[mBEEF] In₁₂GaSn₃ (space group P4/mmm, No. 123), neutral In vacancy (V_In) (site 1 of 5), 32-atom cell, chemical potentials of the pure elements (remark: doubtful: it includes the strain energy of another functional's geometry): formation enthalpy = 0.13 eV
[DFT-PBEsol] GeSi12C3 (space group P1), neutral Si vacancy (site 4 of 12), 32-atom cell, from the pure elements (remark: doubtful: it relaxed to a cell whose proportions differ from the given one's by over 8%): formation enthalpy = 0.37 eV